DFT-PBE run on hexagonal K2CO3 (potassium carbonate) [P6_3/mmc, hexagonal], +1.5% uniaxial deformation along [0001] (remark: without LO-TO splitting) finished: top zone-centre optical mode = 1370 cm-1
DFT-PBE run on TiMoN2 [Pmma] finished: D(E) averaged from about 0.4 eV below to about 0.4 eV above EF = 0.379 states/eV per atom, energy relative to the Cc ordering = 2.959 meV per atom
DFT (LDA) run on cubic Ca3GeS [Pm-3m, cubic] finished: mean atomic volume = 27.4 Å3/atom
revTPSS run on Sn3PbGe4Si4 [Cm], -0.5% uniaxial strain along [010] finished: D(E) averaged from about 0.4 eV below to about 0.4 eV above EF = 0.065 states/eV per atom